Relaxed structures from a DFT study of an adlayer of Cp on Al-terminated Ni2Al3(10-11)

They can include metastable forms and reference structures, such as a clean host or a free molecule. Learned potentials proposed many of the starting structures, and made any amorphous part.

A slab (Al96C20H20Ni48), relaxed in rev-vdW-DF2 with the first 80 atoms held:
184
Lattice="14.4624 0 0 -5.5086 13.3723 0 0 0 27.5" pbc="T T F"
Al 3.022 0.398 6
Al 11.372 2.069 6
Al 5.26 3.741 6
Al -0.852 5.412 6
Al 7.498 7.084 6
Al 1.386 8.755 6
Al 9.737 10.427 6
Al 3.625 12.099 6
Al 5.679 1.039 6.108
Al 8.526 1.554 6.054
Al -0.432 2.711 6.108
Al 2.414 3.226 6.054
Al 7.918 4.382 6.108
Al 10.764 4.897 6.054
Al 1.806 6.054 6.108
Al 4.652 6.569 6.054
Al 10.156 7.725 6.108
Al -1.46 8.24 6.054
Al 4.044 9.397 6.108
Al 6.891 9.912 6.054
Al -2.068 11.068 6.108
Al 0.779 11.583 6.054
Al 6.283 12.74 6.108
Al -5.333 13.255 6.054
Ni 1.365 1.507 7.418
Ni 9.716 3.178 7.418
Ni 3.604 4.85 7.418
Ni -2.508 6.521 7.418
Ni 5.842 8.193 7.418
Ni -0.27 9.864 7.418
Ni 8.081 11.536 7.418
Ni 1.969 13.207 7.418
Ni 10.133 0.478 7.528
Ni 4.022 2.149 7.528
Ni 12.372 3.821 7.528
Ni 6.26 5.492 7.528
Ni 0.148 7.164 7.528
Ni 8.498 8.835 7.528
Ni 2.386 10.507 7.528
Ni -3.725 12.178 7.528
Al 5.819 0.945 8.839
Al -0.292 2.617 8.839
Al 8.058 4.288 8.839
Al 1.946 5.96 8.839
Al 10.296 7.631 8.839
Al 4.184 9.303 8.839
Al -1.928 10.974 8.839
Al 6.423 12.646 8.839
Al 2.973 0.43 8.892
Al 8.477 1.587 8.946
Al 11.324 2.102 8.892
Al 2.365 3.258 8.946
Al 5.212 3.773 8.892
Al 10.716 4.929 8.946
Al -0.9 5.445 8.892
Al 4.604 6.601 8.946
Al 7.45 7.116 8.892
Al -1.508 8.273 8.946
Al 1.338 8.788 8.892
Al 6.843 9.944 8.946
Al 9.689 10.459 8.892
Al 0.73 11.616 8.946
Al 3.577 12.131 8.892
Al -5.381 13.287 8.946
Ni 10.275 0.383 10.257
Ni 4.163 2.054 10.257
Ni 12.514 3.726 10.257
Ni 6.402 5.397 10.257
Ni 0.29 7.069 10.257
Ni 8.64 8.74 10.257
Ni 2.529 10.412 10.257
Ni -3.583 12.083 10.257
Ni 12.932 1.025 10.366
Ni 6.82 2.696 10.366
Ni 0.708 4.368 10.366
Ni 9.058 6.04 10.366
Ni 2.946 7.711 10.366
Ni -3.166 9.383 10.366
Ni 5.185 11.054 10.366
Ni -0.927 12.726 10.366
Al 8.598 1.514 11.645
Al 4.722 6.541 11.642
Al -1.396 8.186 11.642
Al -5.275 13.203 11.639
Al 2.897 0.452 11.731
Al -0.343 2.635 11.734
Al 2.504 3.166 11.693
Al 5.164 3.829 11.738
Al 10.856 4.827 11.706
Al -0.952 5.489 11.718
Al 1.907 5.998 11.728
Al 7.385 7.137 11.732
Al 6.986 9.847 11.708
Al 9.661 10.514 11.749
Al -1.946 10.982 11.693
Al 0.869 11.53 11.692
Al 3.528 12.184 11.73
Al 5.768 0.999 11.758
Al 11.279 2.122 11.759
Al 7.999 4.317 11.763
Al 10.233 7.684 11.774
Al 1.274 8.812 11.764
Al 4.107 9.335 11.786
Al 6.367 12.681 11.762
Ni 9.209 5.945 13.137
Ni 13.118 0.868 13.244
Ni 9.64 3.241 13.219
Ni 0.858 4.272 13.181
Ni 3.492 4.918 13.207
Ni -2.596 6.556 13.215
Ni 5.783 8.255 13.218
Ni -2.965 9.241 13.238
Ni 5.317 10.944 13.15
Ni 7.989 11.583 13.215
Ni -0.779 12.655 13.192
Ni 1.874 13.251 13.224
Ni 1.278 1.588 13.268
Ni 7.018 2.566 13.268
Ni 3.13 7.58 13.276
Ni -0.376 9.96 13.252
Al 5.023 6.323 14.35
Al 3.104 0.582 14.386
Al 8.875 1.313 14.37
Al 11.408 2.106 14.424
Al 5.198 3.655 14.387
Al -0.95 5.314 14.367
Al 7.587 7.209 14.419
Al -1.081 7.999 14.361
Al 1.478 8.908 14.425
Al 9.635 10.251 14.388
Al -2.251 11.197 14.398
Al 3.534 11.966 14.412
Al -4.953 12.973 14.356
Al -0.467 2.71 14.501
Al 1.713 6.095 14.548
Al 5.761 0.997 14.639
Al 2.513 3.223 14.627
Al 7.941 4.396 14.616
Al 0.852 11.527 14.608
Al 6.275 12.691 14.634
Al 10.842 4.8 14.688
Al 10.278 7.632 14.676
Al 4.193 9.296 14.705
Al 7.002 9.861 14.67
C 8.561 4.867 16.549
C 10.052 5.318 16.504
C 6.276 10.381 16.502
C 10.013 6.871 16.591
C 4.851 9.784 16.633
C 6.085 11.926 16.563
C 5.8 0.391 16.821
C 2.278 3.948 16.781
C 1.986 5.377 16.781
C 0.577 12.334 16.808
H 2.749 6.145 16.934
C 7.811 6.084 16.929
C 8.611 7.197 16.943
H 3.275 3.565 17.011
H 1.574 11.932 16.975
C 4.682 12.107 17.01
H 6.554 1.137 17.091
C 1.065 3.278 17.119
C 0.617 5.517 17.136
C 4.013 10.915 17.068
C -0.633 11.653 17.085
C 4.412 0.516 17.156
H 8.363 3.994 17.193
H 6.748 6.087 17.18
H 8.269 8.198 17.214
H -0.742 10.571 17.168
H 6.822 12.448 17.196
H 3.888 1.457 17.307
H 0.959 2.2 17.25
C 0.049 4.237 17.297
H 10.62 4.884 17.346
H 0.092 6.464 17.251
H 10.764 7.319 17.261
H 4.775 8.882 17.261
H 6.927 10.036 17.325
C -1.66 12.61 17.271
H 4.256 13.073 17.293
H 2.986 10.785 17.413
H -0.994 4.027 17.527
H -2.705 12.388 17.477

A slab (Al96C25H25Ni48), relaxed in rev-vdW-DF2 with the first 80 atoms held:
194
Lattice="14.4624 0 0 -5.5086 13.3723 0 0 0 27.5" pbc="T T F"
Al 3.022 0.398 6
Al 11.372 2.069 6
Al 5.26 3.741 6
Al -0.852 5.412 6
Al 7.498 7.084 6
Al 1.386 8.755 6
Al 9.737 10.427 6
Al 3.625 12.099 6
Al 5.679 1.039 6.108
Al 8.526 1.554 6.054
Al -0.432 2.711 6.108
Al 2.414 3.226 6.054
Al 7.918 4.382 6.108
Al 10.764 4.897 6.054
Al 1.806 6.054 6.108
Al 4.652 6.569 6.054
Al 10.156 7.725 6.108
Al -1.46 8.24 6.054
Al 4.044 9.397 6.108
Al 6.891 9.912 6.054
Al -2.068 11.068 6.108
Al 0.779 11.583 6.054
Al 6.283 12.74 6.108
Al -5.333 13.255 6.054
Ni 1.365 1.507 7.418
Ni 9.716 3.178 7.418
Ni 3.604 4.85 7.418
Ni -2.508 6.521 7.418
Ni 5.842 8.193 7.418
Ni -0.27 9.864 7.418
Ni 8.081 11.536 7.418
Ni 1.969 13.207 7.418
Ni 10.133 0.478 7.528
Ni 4.022 2.149 7.528
Ni 12.372 3.821 7.528
Ni 6.26 5.492 7.528
Ni 0.148 7.164 7.528
Ni 8.498 8.835 7.528
Ni 2.386 10.507 7.528
Ni -3.725 12.178 7.528
Al 5.819 0.945 8.839
Al -0.292 2.617 8.839
Al 8.058 4.288 8.839
Al 1.946 5.96 8.839
Al 10.296 7.631 8.839
Al 4.184 9.303 8.839
Al -1.928 10.974 8.839
Al 6.423 12.646 8.839
Al 2.973 0.43 8.892
Al 8.477 1.587 8.946
Al 11.324 2.102 8.892
Al 2.365 3.258 8.946
Al 5.212 3.773 8.892
Al 10.716 4.929 8.946
Al -0.9 5.445 8.892
Al 4.604 6.601 8.946
Al 7.45 7.116 8.892
Al -1.508 8.273 8.946
Al 1.338 8.788 8.892
Al 6.843 9.944 8.946
Al 9.689 10.459 8.892
Al 0.73 11.616 8.946
Al 3.577 12.131 8.892
Al -5.381 13.287 8.946
Ni 10.275 0.383 10.257
Ni 4.163 2.054 10.257
Ni 12.514 3.726 10.257
Ni 6.402 5.397 10.257
Ni 0.29 7.069 10.257
Ni 8.64 8.74 10.257
Ni 2.529 10.412 10.257
Ni -3.583 12.083 10.257
Ni 12.932 1.025 10.366
Ni 6.82 2.696 10.366
Ni 0.708 4.368 10.366
Ni 9.058 6.04 10.366
Ni 2.946 7.711 10.366
Ni -3.166 9.383 10.366
Ni 5.185 11.054 10.366
Ni -0.927 12.726 10.366
Al 8.62 1.53 11.621
Al 6.951 9.861 11.64
Al 0.839 11.522 11.621
Al 5.761 0.979 11.733
Al -0.33 2.655 11.745
Al 2.493 3.168 11.677
Al 5.134 3.794 11.725
Al 10.856 4.83 11.699
Al -0.958 5.501 11.728
Al 1.906 5.985 11.742
Al 4.74 6.503 11.706
Al 7.398 7.173 11.731
Al -1.393 8.19 11.667
Al 1.278 8.824 11.731
Al 9.623 10.493 11.739
Al 3.534 12.165 11.735
Al 6.371 12.668 11.745
Al -5.229 13.213 11.666
Al 2.949 0.472 11.803
Al 11.293 2.116 11.794
Al 7.999 4.319 11.756
Al 10.234 7.684 11.757
Al 4.131 9.351 11.767
Al -1.998 11.006 11.764
Ni 13.087 0.925 13.114
Ni 9.185 5.936 13.118
Ni 3.068 7.633 13.129
Ni 1.304 1.572 13.21
Ni 6.983 2.565 13.181
Ni 9.674 3.245 13.195
Ni 0.855 4.285 13.187
Ni 3.531 4.907 13.208
Ni -2.636 6.595 13.204
Ni 5.739 8.228 13.221
Ni -0.363 9.902 13.201
Ni 7.994 11.601 13.215
Ni -0.763 12.603 13.186
Ni 1.901 13.255 13.151
Ni -2.993 9.276 13.259
Ni 5.385 10.92 13.25
Al 8.844 1.358 14.332
Al 7.258 9.638 14.348
Al 1.076 11.388 14.339
Al 5.39 3.95 14.394
Al -0.937 5.361 14.366
Al 7.344 6.869 14.402
Al 1.359 8.724 14.435
Al 9.798 10.526 14.41
Al 3.639 12.086 14.409
Al 5.793 0.963 14.528
Al 2.535 3.183 14.528
Al -1.253 8.058 14.48
Al -5.198 13.186 14.522
Al 2.955 0.331 14.553
Al 11.417 2.17 14.551
Al -0.357 2.661 14.59
Al 8.065 4.246 14.632
Al 1.843 6.026 14.606
Al 10.096 7.703 14.608
Al 4.102 9.351 14.641
Al -1.958 11.021 14.65
Al 6.308 12.761 14.569
Al 10.863 4.867 14.655
Al 4.675 6.521 14.671
C 3.567 1.176 16.349
C 5.124 1.265 16.419
C 12.081 1.648 16.437
C 3.093 2.659 16.43
C 12.114 0.097 16.518
C 13.572 2.09 16.524
C 10.027 5.334 16.482
C 9.825 6.864 16.518
C 3.918 7.045 16.492
C 8.609 4.734 16.581
C 2.454 6.521 16.556
C 3.806 8.596 16.559
C -0.137 0.855 16.827
C 5.419 2.659 16.818
C 4.29 3.432 16.824
C -1.761 11.093 16.768
C 7.992 13.122 16.843
C 7.732 5.867 16.934
C 8.406 7.06 16.883
C 1.652 7.698 16.936
C 2.395 8.853 16.929
H -0.151 9.533 16.917
H -1.153 11.999 16.859
H 5.603 0.512 17.068
H 0.918 0.838 17.111
H 2.217 2.835 17.078
H 6.413 3.013 17.098
H 4.269 4.485 17.11
H 7.965 8.03 17.123
C -1.196 9.788 17.056
H 8.321 12.11 17.097
H 3.179 0.599 17.209
H 11.47 2.09 17.243
H -0.684 2.925 17.212
H 8.514 3.84 17.216
H 2.289 5.643 17.2
H 6.679 5.764 17.207
H 10.533 7.397 17.158
H 0.601 7.63 17.22
H 4.535 9.079 17.23
H 2.019 9.838 17.214
H 5.845 12.999 17.158
H 10.68 4.989 17.302
H 4.514 6.666 17.342
C -3.122 11.043 17.279
H -3.808 11.887 17.299
C -2.181 8.986 17.614
C -3.375 9.766 17.748
H -2.053 7.949 17.924
H 10.139 9.412 18.152

A slab (Al96C25H25Ni48), relaxed in rev-vdW-DF2 with the first 80 atoms held:
194
Lattice="14.4624 0 0 -5.5086 13.3723 0 0 0 27.5" pbc="T T F"
Al 3.022 0.398 6
Al 11.372 2.069 6
Al 5.26 3.741 6
Al -0.852 5.412 6
Al 7.498 7.084 6
Al 1.386 8.755 6
Al 9.737 10.427 6
Al 3.625 12.099 6
Al 5.679 1.039 6.108
Al 8.526 1.554 6.054
Al -0.432 2.711 6.108
Al 2.414 3.226 6.054
Al 7.918 4.382 6.108
Al 10.764 4.897 6.054
Al 1.806 6.054 6.108
Al 4.652 6.569 6.054
Al 10.156 7.725 6.108
Al -1.46 8.24 6.054
Al 4.044 9.397 6.108
Al 6.891 9.912 6.054
Al -2.068 11.068 6.108
Al 0.779 11.583 6.054
Al 6.283 12.74 6.108
Al -5.333 13.255 6.054
Ni 1.365 1.507 7.418
Ni 9.716 3.178 7.418
Ni 3.604 4.85 7.418
Ni -2.508 6.521 7.418
Ni 5.842 8.193 7.418
Ni -0.27 9.864 7.418
Ni 8.081 11.536 7.418
Ni 1.969 13.207 7.418
Ni 10.133 0.478 7.528
Ni 4.022 2.149 7.528
Ni 12.372 3.821 7.528
Ni 6.26 5.492 7.528
Ni 0.148 7.164 7.528
Ni 8.498 8.835 7.528
Ni 2.386 10.507 7.528
Ni -3.725 12.178 7.528
Al 5.819 0.945 8.839
Al -0.292 2.617 8.839
Al 8.058 4.288 8.839
Al 1.946 5.96 8.839
Al 10.296 7.631 8.839
Al 4.184 9.303 8.839
Al -1.928 10.974 8.839
Al 6.423 12.646 8.839
Al 2.973 0.43 8.892
Al 8.477 1.587 8.946
Al 11.324 2.102 8.892
Al 2.365 3.258 8.946
Al 5.212 3.773 8.892
Al 10.716 4.929 8.946
Al -0.9 5.445 8.892
Al 4.604 6.601 8.946
Al 7.45 7.116 8.892
Al -1.508 8.273 8.946
Al 1.338 8.788 8.892
Al 6.843 9.944 8.946
Al 9.689 10.459 8.892
Al 0.73 11.616 8.946
Al 3.577 12.131 8.892
Al -5.381 13.287 8.946
Ni 10.275 0.383 10.257
Ni 4.163 2.054 10.257
Ni 12.514 3.726 10.257
Ni 6.402 5.397 10.257
Ni 0.29 7.069 10.257
Ni 8.64 8.74 10.257
Ni 2.529 10.412 10.257
Ni -3.583 12.083 10.257
Ni 12.932 1.025 10.366
Ni 6.82 2.696 10.366
Ni 0.708 4.368 10.366
Ni 9.058 6.04 10.366
Ni 2.946 7.711 10.366
Ni -3.166 9.383 10.366
Ni 5.185 11.054 10.366
Ni -0.927 12.726 10.366
Al 8.604 1.512 11.624
Al 6.947 9.865 11.639
Al 0.843 11.526 11.622
Al 5.763 0.985 11.749
Al 11.266 2.137 11.703
Al -0.306 2.634 11.704
Al 2.493 3.171 11.69
Al 5.14 3.796 11.729
Al 7.997 4.326 11.748
Al 10.858 4.847 11.689
Al 4.746 6.499 11.714
Al 7.41 7.175 11.729
Al 10.284 7.642 11.697
Al -1.379 8.171 11.69
Al 1.286 8.828 11.72
Al 9.611 10.478 11.727
Al -1.984 11.007 11.745
Al 3.537 12.161 11.743
Al 6.368 12.664 11.74
Al -5.236 13.203 11.688
Al 2.944 0.478 11.816
Al -0.956 5.474 11.774
Al 1.911 5.99 11.752
Al 4.13 9.356 11.778
Ni 3.088 7.622 13.145
Ni 13.061 0.914 13.174
Ni 1.274 1.577 13.248
Ni 7.014 2.564 13.233
Ni 9.655 3.251 13.188
Ni 0.861 4.305 13.199
Ni 3.538 4.89 13.239
Ni 9.214 5.912 13.203
Ni 5.752 8.233 13.224
Ni -2.992 9.298 13.224
Ni -0.363 9.889 13.194
Ni 7.984 11.615 13.233
Ni -0.759 12.607 13.194
Ni 1.906 13.25 13.175
Ni -2.645 6.604 13.292
Ni 5.403 10.913 13.292
Al 8.88 1.318 14.343
Al 11.411 2.159 14.347
Al 7.313 9.621 14.345
Al 1.07 11.367 14.341
Al -0.476 2.775 14.444
Al 5.367 3.897 14.412
Al -0.855 5.485 14.443
Al 7.356 6.887 14.362
Al 9.946 7.867 14.393
Al 1.333 8.684 14.403
Al 9.864 10.654 14.362
Al 3.621 12.037 14.421
Al 5.775 0.956 14.547
Al 2.912 0.283 14.573
Al 2.517 3.161 14.562
Al 8.023 4.297 14.621
Al 10.899 4.824 14.622
Al -1.331 8.146 14.595
Al -1.932 11.032 14.623
Al 6.253 12.786 14.59
Al -5.262 13.246 14.595
Al 1.889 6.025 14.651
Al 4.708 6.506 14.687
Al 4.091 9.33 14.656
C 3.511 1.101 16.373
C 5.067 1.194 16.442
C 3.04 2.585 16.464
C 3.977 7.026 16.517
C 2.511 6.51 16.596
C 3.869 8.578 16.584
C 8.752 4.127 16.775
C 10.137 4.59 16.8
H -0.042 9.605 16.813
C -1.852 10.92 16.827
H 8.281 11.551 16.828
C 6.549 12.971 16.84
C 5.351 2.568 16.912
H 8.477 3.074 16.88
C 4.226 3.343 16.92
C -1.121 9.684 16.886
C 7.929 12.579 16.861
C 14.235 0.362 17.004
H 10.986 3.926 16.982
C 1.721 7.692 16.994
C 2.471 8.838 16.989
H -1.39 11.891 17.014
H 5.547 0.408 17.052
C 12.038 1.019 17.101
H 2.141 2.743 17.085
C -2.022 8.639 17.147
H 5.732 12.291 17.091
H 0.85 0.378 17.177
H 3.128 0.529 17.242
C 13.348 1.48 17.176
H 11.133 1.608 17.248
H 6.336 2.908 17.233
H 4.201 4.389 17.229
C 7.945 5.224 17.194
H 2.35 5.631 17.239
C 10.106 5.946 17.213
H 4.622 9.063 17.227
C -3.214 10.593 17.189
H 6.862 5.209 17.305
H -1.738 7.603 17.33
H 0.675 7.63 17.295
H 2.105 9.828 17.272
H -4.009 11.322 17.334
H -0.803 2.505 17.378
C 8.771 6.342 17.409
H 4.583 6.641 17.357
H 10.986 6.563 17.358
C -3.317 9.22 17.35
H 10.235 8.683 17.601
H 8.422 7.339 17.675

A slab (Al96C25H25Ni48), relaxed in rev-vdW-DF2 with the first 80 atoms held:
194
Lattice="14.4624 0 0 -5.5086 13.3723 0 0 0 27.5" pbc="T T F"
Al 3.022 0.398 6
Al 11.372 2.069 6
Al 5.26 3.741 6
Al -0.852 5.412 6
Al 7.498 7.084 6
Al 1.386 8.755 6
Al 9.737 10.427 6
Al 3.625 12.099 6
Al 5.679 1.039 6.108
Al 8.526 1.554 6.054
Al -0.432 2.711 6.108
Al 2.414 3.226 6.054
Al 7.918 4.382 6.108
Al 10.764 4.897 6.054
Al 1.806 6.054 6.108
Al 4.652 6.569 6.054
Al 10.156 7.725 6.108
Al -1.46 8.24 6.054
Al 4.044 9.397 6.108
Al 6.891 9.912 6.054
Al -2.068 11.068 6.108
Al 0.779 11.583 6.054
Al 6.283 12.74 6.108
Al -5.333 13.255 6.054
Ni 1.365 1.507 7.418
Ni 9.716 3.178 7.418
Ni 3.604 4.85 7.418
Ni -2.508 6.521 7.418
Ni 5.842 8.193 7.418
Ni -0.27 9.864 7.418
Ni 8.081 11.536 7.418
Ni 1.969 13.207 7.418
Ni 10.133 0.478 7.528
Ni 4.022 2.149 7.528
Ni 12.372 3.821 7.528
Ni 6.26 5.492 7.528
Ni 0.148 7.164 7.528
Ni 8.498 8.835 7.528
Ni 2.386 10.507 7.528
Ni -3.725 12.178 7.528
Al 5.819 0.945 8.839
Al -0.292 2.617 8.839
Al 8.058 4.288 8.839
Al 1.946 5.96 8.839
Al 10.296 7.631 8.839
Al 4.184 9.303 8.839
Al -1.928 10.974 8.839
Al 6.423 12.646 8.839
Al 2.973 0.43 8.892
Al 8.477 1.587 8.946
Al 11.324 2.102 8.892
Al 2.365 3.258 8.946
Al 5.212 3.773 8.892
Al 10.716 4.929 8.946
Al -0.9 5.445 8.892
Al 4.604 6.601 8.946
Al 7.45 7.116 8.892
Al -1.508 8.273 8.946
Al 1.338 8.788 8.892
Al 6.843 9.944 8.946
Al 9.689 10.459 8.892
Al 0.73 11.616 8.946
Al 3.577 12.131 8.892
Al -5.381 13.287 8.946
Ni 10.275 0.383 10.257
Ni 4.163 2.054 10.257
Ni 12.514 3.726 10.257
Ni 6.402 5.397 10.257
Ni 0.29 7.069 10.257
Ni 8.64 8.74 10.257
Ni 2.529 10.412 10.257
Ni -3.583 12.083 10.257
Ni 12.932 1.025 10.366
Ni 6.82 2.696 10.366
Ni 0.708 4.368 10.366
Ni 9.058 6.04 10.366
Ni 2.946 7.711 10.366
Ni -3.166 9.383 10.366
Ni 5.185 11.054 10.366
Ni -0.927 12.726 10.366
Al 8.61 1.52 11.623
Al 6.951 9.868 11.64
Al 0.844 11.524 11.62
Al 5.761 0.98 11.739
Al 11.267 2.13 11.725
Al 2.485 3.163 11.679
Al 5.13 3.792 11.724
Al 10.861 4.843 11.703
Al -0.955 5.5 11.735
Al 1.904 5.984 11.744
Al 4.741 6.504 11.71
Al 7.398 7.176 11.732
Al -1.392 8.188 11.671
Al 1.28 8.824 11.73
Al 9.619 10.491 11.734
Al 3.54 12.158 11.745
Al -5.226 13.209 11.705
Al 2.947 0.475 11.801
Al -0.333 2.657 11.752
Al 7.994 4.321 11.755
Al 10.236 7.683 11.76
Al 4.134 9.351 11.768
Al -1.996 11.005 11.762
Al 6.365 12.674 11.757
Ni 13.066 0.941 13.12
Ni 9.183 5.936 13.117
Ni 3.069 7.631 13.129
Ni 1.29 1.564 13.208
Ni 6.987 2.563 13.19
Ni 9.669 3.252 13.184
Ni 0.85 4.288 13.195
Ni 3.527 4.9 13.209
Ni -2.636 6.593 13.213
Ni 5.744 8.236 13.224
Ni -0.359 9.903 13.199
Ni 8.001 11.613 13.209
Ni -0.756 12.602 13.178
Ni 1.914 13.257 13.161
Ni -2.993 9.277 13.255
Ni 5.387 10.923 13.257
Al 8.869 1.358 14.333
Al 7.279 9.648 14.341
Al 1.087 11.384 14.336
Al 11.442 2.197 14.411
Al 5.382 3.941 14.396
Al -0.931 5.369 14.376
Al 7.349 6.882 14.407
Al 1.354 8.718 14.435
Al 9.817 10.571 14.397
Al 3.652 12.087 14.426
Al 2.938 0.323 14.537
Al 5.791 0.951 14.531
Al 2.523 3.168 14.527
Al -1.261 8.068 14.49
Al -0.344 2.658 14.627
Al 8.054 4.256 14.625
Al 1.848 6.025 14.609
Al 10.089 7.719 14.603
Al 4.098 9.349 14.641
Al -1.949 11.025 14.645
Al 6.337 12.748 14.61
Al 10.863 4.867 14.668
Al 4.68 6.518 14.669
Al -5.256 13.228 14.668
C 3.562 1.166 16.338
C 5.117 1.245 16.422
C 3.097 2.65 16.424
C 13.907 0.381 16.496
C 10.015 5.351 16.476
C 9.799 6.883 16.506
C 3.921 7.043 16.492
C -0.645 1.927 16.563
C 8.597 4.74 16.57
C 2.459 6.517 16.559
C 3.807 8.593 16.56
C 6.933 13.254 16.551
C 5.42 2.636 16.817
C 4.297 3.418 16.815
C -1.757 11.092 16.761
C 11.643 1.071 16.9
C 12.404 2.215 16.891
C 7.713 5.867 16.925
C 8.377 7.066 16.87
C 1.656 7.693 16.94
C 2.397 8.848 16.933
H -0.157 9.524 16.933
H -1.147 11.995 16.858
H 5.591 0.489 17.071
H 10.579 1.038 17.145
H 2.223 2.821 17.075
H 6.417 2.987 17.095
H 4.28 4.472 17.1
H 7.928 8.031 17.117
C -1.203 9.783 17.051
H 3.148 0.584 17.181
H 0.083 2.411 17.232
H 12.029 3.207 17.153
H 8.507 3.848 17.21
H 2.296 5.637 17.2
H 6.661 5.757 17.202
H 10.494 7.415 17.159
H 0.605 7.623 17.225
H 4.539 9.078 17.227
H 2.02 9.833 17.216
C -3.129 11.047 17.246
H 6.755 12.37 17.183
H 10.649 5.03 17.323
H 4.521 6.663 17.34
H -3.815 11.892 17.253
H -5.472 13.351 17.337
C -2.202 8.984 17.591
C -3.395 9.769 17.707
H -2.083 7.946 17.901
H 10.11 9.421 18.092

A slab (Al96C25H25Ni48), relaxed in rev-vdW-DF2 with the first 80 atoms held:
194
Lattice="14.4624 0 0 -5.5086 13.3723 0 0 0 27.5" pbc="T T F"
Al 3.022 0.398 6
Al 11.372 2.069 6
Al 5.26 3.741 6
Al -0.852 5.412 6
Al 7.498 7.084 6
Al 1.386 8.755 6
Al 9.737 10.427 6
Al 3.625 12.099 6
Al 5.679 1.039 6.108
Al 8.526 1.554 6.054
Al -0.432 2.711 6.108
Al 2.414 3.226 6.054
Al 7.918 4.382 6.108
Al 10.764 4.897 6.054
Al 1.806 6.054 6.108
Al 4.652 6.569 6.054
Al 10.156 7.725 6.108
Al -1.46 8.24 6.054
Al 4.044 9.397 6.108
Al 6.891 9.912 6.054
Al -2.068 11.068 6.108
Al 0.779 11.583 6.054
Al 6.283 12.74 6.108
Al -5.333 13.255 6.054
Ni 1.365 1.507 7.418
Ni 9.716 3.178 7.418
Ni 3.604 4.85 7.418
Ni -2.508 6.521 7.418
Ni 5.842 8.193 7.418
Ni -0.27 9.864 7.418
Ni 8.081 11.536 7.418
Ni 1.969 13.207 7.418
Ni 10.133 0.478 7.528
Ni 4.022 2.149 7.528
Ni 12.372 3.821 7.528
Ni 6.26 5.492 7.528
Ni 0.148 7.164 7.528
Ni 8.498 8.835 7.528
Ni 2.386 10.507 7.528
Ni -3.725 12.178 7.528
Al 5.819 0.945 8.839
Al -0.292 2.617 8.839
Al 8.058 4.288 8.839
Al 1.946 5.96 8.839
Al 10.296 7.631 8.839
Al 4.184 9.303 8.839
Al -1.928 10.974 8.839
Al 6.423 12.646 8.839
Al 2.973 0.43 8.892
Al 8.477 1.587 8.946
Al 11.324 2.102 8.892
Al 2.365 3.258 8.946
Al 5.212 3.773 8.892
Al 10.716 4.929 8.946
Al -0.9 5.445 8.892
Al 4.604 6.601 8.946
Al 7.45 7.116 8.892
Al -1.508 8.273 8.946
Al 1.338 8.788 8.892
Al 6.843 9.944 8.946
Al 9.689 10.459 8.892
Al 0.73 11.616 8.946
Al 3.577 12.131 8.892
Al -5.381 13.287 8.946
Ni 10.275 0.383 10.257
Ni 4.163 2.054 10.257
Ni 12.514 3.726 10.257
Ni 6.402 5.397 10.257
Ni 0.29 7.069 10.257
Ni 8.64 8.74 10.257
Ni 2.529 10.412 10.257
Ni -3.583 12.083 10.257
Ni 12.932 1.025 10.366
Ni 6.82 2.696 10.366
Ni 0.708 4.368 10.366
Ni 9.058 6.04 10.366
Ni 2.946 7.711 10.366
Ni -3.166 9.383 10.366
Ni 5.185 11.054 10.366
Ni -0.927 12.726 10.366
Al 8.608 1.509 11.627
Al 6.949 9.86 11.639
Al 0.847 11.523 11.618
Al 5.761 0.977 11.736
Al 11.264 2.133 11.726
Al 2.486 3.164 11.678
Al 5.135 3.795 11.726
Al 8.017 4.305 11.718
Al 10.866 4.849 11.7
Al -0.951 5.497 11.737
Al 1.906 5.982 11.745
Al 4.747 6.51 11.706
Al -1.389 8.184 11.672
Al 1.284 8.824 11.726
Al 9.616 10.497 11.729
Al 3.541 12.153 11.749
Al -5.225 13.217 11.701
Al 2.947 0.476 11.799
Al -0.333 2.66 11.753
Al 7.409 7.16 11.778
Al 10.23 7.687 11.77
Al 4.139 9.346 11.768
Al -1.991 11.003 11.751
Al 6.365 12.676 11.752
Ni 13.063 0.947 13.118
Ni 9.189 5.933 13.114
Ni 3.072 7.627 13.128
Ni 1.291 1.565 13.208
Ni 6.982 2.553 13.189
Ni 9.658 3.255 13.205
Ni 0.857 4.286 13.201
Ni 3.53 4.895 13.205
Ni -2.626 6.6 13.216
Ni 5.755 8.239 13.231
Ni -2.99 9.286 13.239
Ni -0.354 9.9 13.189
Ni 8.003 11.628 13.199
Ni -0.754 12.596 13.17
Ni 1.913 13.252 13.161
Ni 5.38 10.931 13.25
Al 8.86 1.358 14.344
Al 7.256 9.698 14.346
Al 1.092 11.371 14.333
Al 11.441 2.197 14.413
Al 5.363 3.914 14.406
Al -0.909 5.395 14.377
Al 1.347 8.7 14.422
Al 9.812 10.568 14.391
Al 3.65 12.086 14.432
Al 2.932 0.31 14.532
Al 5.784 0.936 14.528
Al 2.531 3.157 14.531
Al 7.988 4.325 14.522
Al 7.398 6.966 14.509
Al -1.282 8.095 14.515
Al -0.347 2.664 14.628
Al 10.87 4.868 14.635
Al 1.872 6.016 14.618
Al 4.7 6.514 14.646
Al 10.142 7.724 14.637
Al 4.1 9.342 14.643
Al -1.947 11.026 14.621
Al 6.334 12.754 14.608
Al -5.259 13.232 14.662
C 3.553 1.126 16.34
C 5.107 1.171 16.431
C 3.119 2.622 16.42
C 9.62 6.873 16.447
C 13.913 0.379 16.493
C 10.143 5.407 16.502
C 8.077 6.755 16.492
C 3.964 7.028 16.49
C -0.642 1.925 16.563
C 2.514 6.484 16.572
C 3.828 8.575 16.564
C 6.939 13.249 16.55
C 5.439 2.545 16.841
C 4.342 3.365 16.813
C 8.944 4.587 16.808
C 7.8 5.362 16.844
C -1.739 11.008 16.751
C 11.65 1.062 16.912
C 12.408 2.208 16.904
H -0.255 9.33 16.903
H -1.073 11.865 16.889
C 1.698 7.642 16.969
C 2.418 8.81 16.951
C -1.291 9.646 16.965
H 5.573 0.391 17.057
H 2.259 2.809 17.084
H 6.446 2.858 17.125
H 8.981 3.53 17.09
H 4.349 4.417 17.102
H 6.811 4.999 17.129
H 7.543 7.506 17.094
H 3.125 0.555 17.184
H 10.587 1.024 17.16
H 0.09 2.408 17.23
H 12.034 3.198 17.173
H 10.965 5.258 17.223
H 2.367 5.587 17.195
H 4.562 9.069 17.222
H 2.025 9.789 17.233
C -3.128 11.031 17.17
H -3.753 11.921 17.212
H 6.766 12.361 17.178
H 4.59 6.649 17.319
H 9.983 7.439 17.312
H 0.651 7.552 17.261
H -5.465 13.349 17.333
C -2.375 8.881 17.39
C -3.511 9.742 17.511
H -2.349 7.816 17.62
H 9.95 9.445 17.818
